Computed values

Formula & Space group & Case & Theory & Result & lab value \\
\hline
Zr₃TiWMnGe₃ & Immm, No. 71 & - & r2SCAN meta-GGA & mean E_vac for a set of vacancies 2.50 eV & - \\
Tl3Ta24S16 & P-1 & - & r2SCAN meta-GGA & total magnetic moment per atom 0.0 μB/atom & - \\
HfZrC & R3m, No. 160 & (101̄7) surface plane & r2SCAN meta-GGA & surface energy γ 2.0 J/m^2 & - \\
Na₄MgNiTi₂O₈ & P4/mmm, No. 123 & - & r2SCAN+U & volume per atom 10 Å^3/atom & - \\
LiSrGaN2 & C2/m & site: Sr1 & an estimate of Ce³⁺'s light (r2SCAN+U ΔSCF and a learned potential's force constants, scaled to measurement) & estimated Eem (Ce³⁺, 5d→4f) 2.48 eV & - \\
cadmium pyroborate (Cd₂B₂O₅) & P1̄, No. 2 & (101̄) surface plane & r2SCAN meta-GGA & surface energy γ 0.6 J/m^2 & - \\
Ba₂FeWO₈ & I4̄, No. 82 & - & r2SCAN meta-GGA & total magnetic moment per atom 0.0 μB/atom & - \\
CuAu5Tl3As4P2 & P21/m & - & r2SCAN meta-GGA & formation energy -0.1 eV atom⁻¹ & - \\
Fe₆GeTe₃ & P6₃/m, No. 176 & - & r2SCAN meta-GGA & formation energy 0.0 eV atom⁻¹ & - \\
LaIr2Ge2 & P4/nmm & (112) surface & r2SCAN meta-GGA & surface energy γ 1.3 J/m^2 & - \\
Sr3Ta2O8 & C2/c & - & HSE06 hybrid DFT & formation energy -3.1 eV atom⁻¹ & - \\
tungsten disilicide (WSi₂) & C2/m, No. 12 & (151̄) surface plane & DFT (PBEsol) & electron work function 5.0 eV & WSi2 (I4/mmm): work function = 4.7 eV (300 K) \\
ScInTe₂ & R3̄m, No. 166 & - & r2SCAN+rVV10 & volume per atom 30 Å^3/atom & - \\
LaBiOSe₂ & P4/nmm, No. 129 & - & optB86b-vdW & formation energy -1.8 eV atom⁻¹ & - \\
Hg3Ge20Si3 & Pm-3n & - & r2SCAN meta-GGA & total magnetic moment per atom 0.0 μB/atom & - \\
K₂Na₄Sr₁₂O₁₅ & I4/mmm, No. 139 & - & HSE06 hybrid DFT & calculated band gap Eg 3.4 eV & - \\